DFT results

Task: estimate the DFT-r2SCAN result for Cl interstitial in an amorphous Ga-Zn mixed oxide (Ga:Zn = 1:1 by moles of metal) (charge -1, as a chloride ion, with Cl bonded to Zn at 2.27 Å, Zn at 2.59 Å, Zn at 2.73 Å) (remark: a learned potential made the glass).
Answer: wavenumber of the highest harmonic normal mode of the defect in a frozen host 275 cm^-1 and Bader charge q$_{Bader}$ of that Cl -0.67 e